Simulation summary

BaVO2(AsO4) (P21/c) by r2SCAN meta-GGA => atomic volume 14.5 Å³ per atom
Al2MgGeAs4 (I-42m, no. 121) by DD-r2SCANH with spin-orbit coupling => DD-r²SCANH direct–fundamental gap difference Eg,dir − Eg 0.35 eV
YBiO4 (P2/c) by r2SCAN meta-GGA => mass density 7.62 g/cc, ΔE vs. competing phases -8 meV per atom, cohesive energy Ec 5.17 eV/atom
OsHf2Si2(111) (P4/mbm, no. 127) by r2SCAN meta-GGA => surface energy per unit area 2.25 J/m^2
GaBe3Ti2(21-30) (P6_3/mmc, no. 194) by r2SCAN meta-GGA => surface energy per unit area 2.42 J/m^2
Ta3V2BeSi3 (P63/mcm) by DFT-LDA => bulk modulus 228 GPa
TcZr6ThPb8O24 (R3, no. 146) by r2SCAN meta-GGA => atomic volume 14.5 Å³ per atom
Pt2Na6O (Fm-3m, no. 225) by r2SCAN meta-GGA => bulk modulus 26 GPa
SbAsS3 (Pnma, no. 62) by HSE06 hybrid DFT => calculated lowest direct bandgap 2.02 eV, calculated band-gap energy (incl. SOC) 1.87 eV [measured: SbAsS3 (amorphous): optical gap 1.87 eV (film, 298 K, indirect allowed Tauc fit, after 532 nm laser illumination, optical transmission)]
SnCd3SF6 (Pc, no. 7) by r2SCAN+rVV10 => atomic volume 15.1 Å³ per atom
Lu3Ba4NaH6O6 (R-3, no. 148) by DD-RSH-CAM with spin-orbit coupling => calculated Eg 5.87 eV
Rh3SnGe2 (P6/mmm), (20-21) surface by DFT-LDA => work function Φ 4.98 eV
GaNb3 (P4/mmm, no. 123) by r2SCAN meta-GGA => magnetic moment per atom 0.00 μ_B/atom
Zr4GeN2 (Cmcm), (131) surface by r2SCAN meta-GGA => surface energy per unit area 1.72 J/m^2
AlAgLiBS4 (I-4, no. 82) by HSE06 hybrid DFT => calculated Eg 3.36 eV
Cr10FeMnN12 (P4mm, no. 99) by r2SCAN meta-GGA => atomic volume 8.9 Å³ per atom